Computed values

Hf6BeBi2 [P-62m]; r2SCAN; mass per unit volume: 13.02 g/cm^3; decomposition energy ΔE_d (compound minus competing phases): -87 meV per atom; cohesive energy: 5.43 eV/atom; density of states at the Fermi energy: 0.40 per eV per atom
LiPdZn₄ [No. 63]; r2SCAN+rVV10; mass per unit volume: 7.61 g/cm^3; decomposition energy ΔE_d (compound minus competing phases): 11 meV per atom; cohesive energy: 2.45 eV/atom; density of states at the Fermi energy: 0.24 per eV per atom
GdNi₄B [No. 191]; r2SCAN; mass per unit volume: 9.09 g/cm^3; decomposition energy ΔE_d (compound minus competing phases): -22 meV per atom; cohesive energy: 5.24 eV/atom; density of states at the Fermi energy: 0.36 per eV per atom
Ga₃AsTe₂Se [No. 8]; r2SCAN+rVV10; mass per unit volume: 5.46 g/cm^3; decomposition energy ΔE_d (compound minus competing phases): 33 meV per atom; cohesive energy: 3.28 eV/atom
Sc₂Pt [No. 62]; r2SCAN; mass per unit volume: 7.75 g/cm^3; decomposition energy ΔE_d (compound minus competing phases): -56 meV per atom; cohesive energy: 5.63 eV/atom; density of states at the Fermi energy: 0.96 per eV per atom
Sr₁₆FeCr₇Sb₈O₄₈ [No. 87]; r2SCAN+U; mass per unit volume: 6.03 g/cm^3; decomposition energy ΔE_d (compound minus competing phases): 0 meV per atom
Ta₂NbS₆ [No. 162]; r2SCAN+D4; mass per unit volume: 6.04 g/cm^3; decomposition energy ΔE_d (compound minus competing phases): 29 meV per atom; density of states at the Fermi energy: 0.57 per eV per atom
Y2PtGe [P21/m]; r2SCAN; mass per unit volume: 8.09 g/cm^3; decomposition energy ΔE_d (compound minus competing phases): -13 meV per atom; cohesive energy: 5.64 eV/atom; density of states at the Fermi energy: 0.18 per eV per atom
Li₂₄FeNb₇O₂₈ [No. 1]; r2SCAN; mass per unit volume: 3.73 g/cm^3; decomposition energy ΔE_d (compound minus competing phases): 94 meV per atom; cohesive energy: 5.19 eV/atom
KLiTe [No. 129]; r2SCAN+rVV10; mass per unit volume: 3.27 g/cm^3; decomposition energy ΔE_d (compound minus competing phases): -69 meV per atom; cohesive energy: 2.94 eV/atom
CaScAs [No. 139]; r2SCAN; mass per unit volume: 3.72 g/cm^3; decomposition energy ΔE_d (compound minus competing phases): 14 meV per atom; cohesive energy: 4.12 eV/atom; density of states at the Fermi energy: 0.47 per eV per atom
Sr₂Ca₂N₃ [No. 12]; r2SCAN; mass per unit volume: 3.40 g/cm^3; cohesive energy: 3.84 eV/atom
InSn₂I₅ [No. 140]; r2SCAN+rVV10; mass per unit volume: 5.60 g/cm^3; decomposition energy ΔE_d (compound minus competing phases): 12 meV per atom; cohesive energy: 2.62 eV/atom
Y₂TlPb₃ [No. 65]; r2SCAN; mass per unit volume: 9.95 g/cm^3; decomposition energy ΔE_d (compound minus competing phases): 4 meV per atom; cohesive energy: 3.61 eV/atom; density of states at the Fermi energy: 0.46 per eV per atom
Co₇Al₃ [No. 12]; r2SCAN; mass per unit volume: 7.19 g/cm^3; decomposition energy ΔE_d (compound minus competing phases): 32 meV per atom; cohesive energy: 4.66 eV/atom; density of states at the Fermi energy: 0.50 per eV per atom
Ce₃Au₂Sb₃ [No. 194]; r2SCAN; mass per unit volume: 8.62 g/cm^3; decomposition energy ΔE_d (compound minus competing phases): -4 meV per atom; cohesive energy: 4.44 eV/atom; density of states at the Fermi energy: 0.08 per eV per atom